DFT results

titanium(IV) oxyhydroxide in Amm2, no. 38 by r2SCAN+D4 -> depth of the polar well 45.6 meV per atom, barrier to reversing the polarisation 45.6 meV per atom
Cs2RbFeF6 in Fm-3m by r2SCAN+U -> depth of the polar well 0.0 meV per atom, barrier to reversing the polarisation 0.0 meV per atom
Ag$_2$S$_4$SbTm in C2, no. 5 by r2SCAN+rVV10 -> depth of the polar well -0.7 meV per atom
K$_2$O$_3$PbSn in P2$_1$, no. 4 by DFT (PBEsol) -> depth of the polar well 13.8 meV per atom, barrier to reversing the polarisation 13.8 meV per atom
HgRb$_6$Se$_4$ in P6$_3$mc, no. 186 by r2SCAN+rVV10, an upper bound -> depth of the polar well 34.5 meV per atom, barrier to reversing the polarisation 34.5 meV per atom
dihydrogen monoxide in I4$_1$md, no. 109 by r2SCAN+rVV10 -> depth of the polar well 111.1 meV per atom, barrier to reversing the polarisation 111.1 meV per atom
phosphorus(III) iodide in R3, no. 146 by r2SCAN+rVV10 -> depth of the polar well 85.6 meV per atom, barrier to reversing the polarisation 85.6 meV per atom
CdF$_4$Sn in Aem2, no. 39 by r2SCAN+rVV10, an upper bound -> depth of the polar well 36.7 meV per atom, barrier to reversing the polarisation 36.7 meV per atom
trisodium yttrium hexafluoride in R3, no. 146 by r2SCAN, an upper bound -> depth of the polar well 8.0 meV per atom, barrier to reversing the polarisation 34.3 meV per atom
Ag$_2$O$_4$SnZn in Pna2$_1$, no. 33 by r2SCAN+rVV10, an upper bound -> depth of the polar well -29.1 meV per atom
MoO$_3$·H$_2$O in C2, no. 5 by r2SCAN+rVV10 -> depth of the polar well 4.4 meV per atom, barrier to reversing the polarisation 4.4 meV per atom
Rb2KFeF6 in Fm-3m by r2SCAN+U -> depth of the polar well 0.0 meV per atom, barrier to reversing the polarisation 0.0 meV per atom
GeKLaSe$_4$ in P2$_1$, no. 4 by r2SCAN+rVV10 -> depth of the polar well 4.5 meV per atom, barrier to reversing the polarisation 4.5 meV per atom
NiMnSc2O6 in R3 by r2SCAN+U, an upper bound -> depth of the polar well 57.0 meV per atom, barrier to reversing the polarisation 116.6 meV per atom
Ag2MnZrS4 in Pm by r2SCAN+rVV10 -> depth of the polar well 0.6 meV per atom, barrier to reversing the polarisation 25.2 meV per atom
lithium aluminum hexafluoride in Pna2$_1$, no. 33 by r2SCAN, an upper bound -> depth of the polar well 10.5 meV per atom, barrier to reversing the polarisation 10.5 meV per atom
Ge$_5$I$_2$Te$_4$ in C2, no. 5 by vdW-DF-cx -> depth of the polar well 2.1 meV per atom, barrier to reversing the polarisation 2.1 meV per atom
Sr2DyNbO6 in P21/c by r2SCAN, an upper bound -> depth of the polar well 0.0 meV per atom, barrier to reversing the polarisation 0.0 meV per atom
TlCl3 in I4/mmm by r2SCAN+rVV10, an upper bound -> depth of the polar well 0.0 meV per atom, barrier to reversing the polarisation 0.0 meV per atom
Cl$_3$I$_2$Nb in P$\bar{1}$, no. 2 by r2SCAN+rVV10, an upper bound -> depth of the polar well 0.0 meV per atom, barrier to reversing the polarisation 0.0 meV per atom
CaF$_6$Sn$_2$ in Cmc2$_1$, no. 36 by r2SCAN+rVV10, an upper bound -> depth of the polar well 28.9 meV per atom, barrier to reversing the polarisation 28.9 meV per atom
Cs$_2$HAsO$_4$·2H$_2$O in P2$_1$/c, no. 14 by r2SCAN+rVV10, an upper bound -> depth of the polar well 0.0 meV per atom, barrier to reversing the polarisation 0.0 meV per atom
antimony sesquioxide in Cc, no. 9 by r2SCAN+rVV10, an upper bound -> depth of the polar well -4.0 meV per atom, barrier to reversing the polarisation 58.6 meV per atom
Br$_2$GePm$_2$ in R$\bar{3}$m, no. 166 by optB86b-vdW, an upper bound -> depth of the polar well 0.0 meV per atom, barrier to reversing the polarisation 0.0 meV per atom
F$_3$Ge in P2$_1$, no. 4 by r2SCAN, an upper bound -> depth of the polar well 14.7 meV per atom, barrier to reversing the polarisation 14.7 meV per atom
NbO$_6$Re in I4mm, no. 107 by vdW-DF-cx -> depth of the polar well 18.0 meV per atom, barrier to reversing the polarisation 18.0 meV per atom
Bi2NiTiO6 in R3 by r2SCAN+U, an upper bound -> depth of the polar well 29.6 meV per atom, barrier to reversing the polarisation 48.3 meV per atom
O$_5$Pb$_2$Te in C2/c, no. 15 by r2SCAN+rVV10, an upper bound -> depth of the polar well 0.0 meV per atom, barrier to reversing the polarisation 0.0 meV per atom
AsF$_{15}$Sb$_4$ in Ama2, no. 40 by r2SCAN, an upper bound -> depth of the polar well 41.8 meV per atom, barrier to reversing the polarisation 41.8 meV per atom
rhombohedral Al4C3 in R-3m by r2SCAN, an upper bound -> depth of the polar well 0.0 meV per atom, barrier to reversing the polarisation 0.0 meV per atom
PbO in Pmn21 by r2SCAN+rVV10, an upper bound -> depth of the polar well 3.7 meV per atom, barrier to reversing the polarisation 3.7 meV per atom
CsZnCl3 in No. 38 by r2SCAN, an upper bound -> depth of the polar well 51.6 meV per atom, barrier to reversing the polarisation 54.4 meV per atom